atomic H adsorbed on Si-terminated CoSi2(111) precovered with 4.0 (Cp) per nm², 1.49 nm² surface supercell
functional: r2SCAN+rVV10//rev-vdW-DF2
remark: the same calculation in rev-vdW-DF2 missed its lab check on clean surfaces
formation energy (against H2(g)): -0.58 eV

clean Mo(110) surface, reaction Mo(NtBu)2(NMe2)2 → Mo(NtBu)(NMe2)2* + NtBu* (Mo(NtBu)2(NMe2)2 = bis(tert-butylimido)bis(dimethylamido)molybdenum) at a full inhibitor layer of acetic acid (bound by AcOH → C2H3O* + O* + ½ H2; 3.9 per nm²), 1.54 nm² surface unit cell
functional: r2SCAN+rVV10
remark: not checked against measurements; an unconfirmed saddle; the inhibitors move aside, over an unknown barrier
transition-state energy (relative to the separated reactants): 0.49 eV
activation barrier (from the adsorbed state): 1.51 eV
shift of the transition-state energy by the inhibitor (inhibited less uninhibited surface, each at its best site): 5.32 eV